| Formula | Symmetry | Theory | Calculated band gap [eV] |
|---|---|---|---|
| SO3 | Pnna | PBEsol | 2.47 |